Computed values

Calculations on gaseous BCl2(NSi2H6) (name: dichloro(disilylamino)borane) with binary-encounter-Bethe (BEB) theory on Hartree-Fock orbitals with an ωB97M-V threshold (remark: not checked against measurements) yield a peak electron-impact total ionization cross section (TICS) of 16.9 Å² and an electron energy at which the ionization cross section peaks of 70 eV.